O vacancy near the interface of SiO2 on relaxed Si0.5Ge0.5(001), 2-coordinated site (all Si) in amorphous SiO2, 3.1 Å away from interface 1
functional: r2SCAN
remark: one site in one model; shallow levels aren't counted
defect charge q stable over the whole Si0.5Ge0.5 bandgap: 0.00 e